Calculated properties

With r2SCAN, we obtain for hexagonal Ir₃Ni₂Pa (P6/mmm) a V/N of 15.5 Å^3/atom.
Calculations on Zr2NbMoN4 (Pmn21) with r2SCAN yield a shear modulus G of 179 GPa and an elastic modulus (E) of 445 GPa.
Calculations on tetragonal BeV₁₂Nb₄SiB₈ (P4/mcc) with r2SCAN yield a computed band-gap energy of 0.00 eV.
With r2SCAN, we obtain for orthorhombic RaNaP (Pnma) a shear modulus G of 20 GPa and an elastic modulus (E) of 49 GPa.
With r2SCAN, we obtain for monoclinic Cu₃RuMnAs (P2₁/m) a D_calc of 8.51 g/cc, a ΔE vs. competing phases of 53 meV/atom, an E_coh of 4.15 eV per atom and a total density of states (TDOS) at E_F of 0.33 per eV per atom.
With r2SCAN, we obtain for tetragonal MgNaAs (P4/nmm) a shear modulus G of 23 GPa and an elastic modulus (E) of 56 GPa.
With r2SCAN+U+rVV10, we obtain for monoclinic MoLi₂P₅O₁₅ (P2₁/m) (remark: the magnetic order is undecided) a net magnetic moment μ of 0.13 μ_B/atom.
With r2SCAN+rVV10, we obtain for monoclinic GaLa₃P₄ (P2/m) a V/N of 26.1 Å^3/atom.
Calculations on hexagonal GaTi₃B₈(101̄1) surface (P6/mmm) with r2SCAN yield a surface energy per unit area of 2.48 J/m2.
Calculations on triclinic Ag₂Ge₂RuS₅ (P1) with r2SCAN+rVV10 yield a V/N of 19.6 Å^3/atom.
Calculations on VSbO4Se (P21) with r2SCAN+U+rVV10 yield a V/N of 14.0 Å^3/atom.
With r2SCAN, we obtain for CuZrS2 (P3m1) a V/N of 18.1 Å^3/atom.
Calculations on Sc3Ti12MnC16 (Im-3m) (double counting: fixed, bands: pbesol, kelvin: 600) with PBEsol+DMFT at 600 K with a fixed double counting, paramagnetic yield a paramagnetic DMFT band gap of 0.0 eV, a largest dynamically screened local magnetic moment along a single axis in the paramagnetic phase (DMFT) of 2.08 μB and a max. local √⟨m_z²⟩ (DMFT) of 2.64 μB.
With r2SCAN+rVV10, we obtain for orthorhombic RuSc₂FeTe₆ (Pmn2₁) a V/N of 25.5 Å^3/atom.
Calculations on monoclinic V₂OS₃ (P2₁/m) with r2SCAN yield a D_calc of 3.34 g/cc, a ΔE vs. competing phases of 76 meV/atom and an E_coh of 4.88 eV per atom.
With r2SCAN+U, we obtain for trigonal Fe₄SrO₇ (P3̄1m) a V/N of 13.4 Å^3/atom.
With r2SCAN, we obtain for monoclinic zirconium(IV) nitride (Zr₃N₄) (C2/m) (NSP calculation) a D_calc of 5.75 g/cc and an E_coh of 6.97 eV per atom. In the lab, Zr3N4 (cubic (c-Zr3N4), I-43d) shows a density of 7.15 g/cm³.
With r2SCAN, we obtain for rhombohedral Cu₃Ba (R3̄m) (NSP calculation) a formation energy per atom of 0.06 eV per atom.
With r2SCAN, we obtain for Cr2MnGe (Ama2) a V/N of 13.6 Å^3/atom.
Calculations on In8C (Pma2) with r2SCAN yield a net magnetic moment μ of 0.00 μ_B/atom.
With r2SCAN+rVV10, we obtain for ZrNb2O7 (P212121) a D_calc of 6.35 g/cc, a ΔE vs. competing phases of 6 meV/atom and an E_coh of 7.13 eV per atom.
With HSE06, we obtain for KSiNH4F14 (P1) a computed band-gap energy of 6.87 eV.
With r2SCAN, we obtain for monoclinic Au₅La₃Si₂ (Cm) a V/N of 23.4 Å^3/atom.
With r2SCAN, we obtain for monoclinic Sr₅GeAs₂ (P2₁/c) a computed band-gap energy of 0.19 eV.
With r2SCAN+rVV10, we obtain for orthorhombic phosphorus oxynitride (PON) (I2₁2₁2₁) a shear modulus G of 60 GPa and an elastic modulus (E) of 135 GPa.
Calculations on rhombohedral Ga₂PdO₅ (R3̄m) with r2SCAN yield a net magnetic moment μ of 0.00 μ_B/atom.
Calculations on triclinic WGaMg₂N₄ (P1̄) (NSP calculation) with r2SCAN yield a V/N of 10.0 Å^3/atom.
With r2SCAN, we obtain for the (10-1) surface of CuV8O20 (P2/m) a work function φ of 6.84 eV.
Calculations on orthorhombic Sc₆Ge (Amm2) with r2SCAN yield a V/N of 23.5 Å^3/atom.
With r2SCAN+rVV10, we obtain for tetragonal Mn₂RbAsTe (I4mm) a formation energy per atom of -0.77 eV per atom.
Calculations on rhombohedral InSbTe₂ (R3̄m) with r2SCAN+rVV10 yield a net magnetic moment μ of 0.00 μ_B/atom.
Calculations on orthorhombic GaSc₃N₄ (Pmn2₁) with r2SCAN yield a formation energy per atom of -1.73 eV per atom.